Computed values

Task: estimate the TASK result for interstitial H near the interface of a-SiO2 on a-InGaZnO4 (interface model 2) (0.9 Å into the amorphous SiO2 from interface 2, bonded to 1 O at charge +1, bonded to 1 Zn at charge -1) (remark: one site in one model; one charge is only metastable; its depth differs with its charge; the same calculation in HSE06 missed its lab check).
Answer: thermodynamic transition level ε(+1/0) relative to the valence band maximum of amorphous InGaZnO4 4.35 eV

Task: estimate the HSE06 result for oxygen vacancy with incorporated nitrogen near the interface between amorphous Al2O3 and the amorphous InGaZnO4 beneath it (1.2 Å into the amorphous Al2O3 from interface 1) (remark: one site in one model; a metastable level; the glass itself may hold the carrier; includes a wider rearrangement of the stack; this method missed its lab check).
Answer: thermodynamic transition level ε(+1/0) relative to the valence band maximum of amorphous InGaZnO4 0.60 eV